Simulation summary

solid MgO [Fm-3m], etch reaction MgO(s) + 2 HCOOH(g) → Mg(HCOO)2(g) + H2O(g) | ωB97M-V//r²SCAN+rVV10 (remark: only r2SCAN+rVV10 has a lab check's verdict) | ΔE<sub>overall</sub> per atom removed: 1.04 eV
polar orthorhombic Hf<sub>0.5</sub>Zr<sub>0.5</sub>O<sub>2</sub> whose cation sites are 6.25% La and 3.12% Ti, with 1.56% of the O sites vacant to compensate, zero pressure, single Zr<sub>15</sub>Hf<sub>14</sub>La<sub>2</sub>TiO<sub>63</sub> SQS realization, uniform (no nucleation or domain walls) switching through the tetragonal phase | r²SCAN+rVV10 (remark: not checked against measurements) | transition-state energy for polarization switching, relative to the initial polar state: 34.1 meV per formula unit | energy difference between the reversed and initial states at fixed dopant positions: 9.6 meV per formula unit | spontaneous polarisation along c, taken as half the switched charge: 47.3 μC/cm²
wurtzite BeO [P63mc], interstitial Ru | r²SCAN | nearest-neighbour Ru–O distance, charge state +5: 1.88 Å | nearest-neighbour Ru–O distance, charge state +4: 1.88 Å | nearest-neighbour Ru–O distance, charge state +3: 1.97 Å | nearest-neighbour Ru–O distance, charge state +2: 2.01 Å | nearest-neighbour Ru–O distance, charge state +1: 2.05 Å | nearest-neighbour Ru–Be distance, charge state 0: 1.91 Å
a-SiC:H with 42 at.% H (modeled as Si<sub>40</sub>C<sub>44</sub>H<sub>60</sub>), one triplet O2 molecule | r²SCAN on r²SCAN+rVV10 geometries (remark: not checked against measurements; the glass is a bond-switching model; the search can miss sites where the gas takes an electron or reacts) | insertion energy at the most favorable site (from the gas phase, negative when bound, median across 5 cells): 0.10 eV